Simulation summary

β-Si₃N₄(0001) with a mixed termination of 6.0 OH nm⁻² and 6.0 NH nm⁻², etch step (*N)2(*NH)Si(OH) + HF(g) + NH3(g) → (*N)2SiF(OH)···*NH2 + NH3(g) (HF adding across the Si-N back bond (to *NH), with NH3 as the proton's relay), A_cell = 1.50 nm² | HSE06-D3(BJ)//r2SCAN+rVV10 with a ωB97M-V cluster correction (remark: r2SCAN+rVV10 missed its lab check on barriers; a higher saddle may lie on the way; a lower path may exist; a proton is already shared or passed in the adsorbed state; the saddle covers only a later part of the step; the surface is metastable, as it has a lower form) | activation barrier relative to the adsorbed reactants 1.50 eV | overall activation barrier including desorption (largest uphill energy difference from any state to a later one) 1.79 eV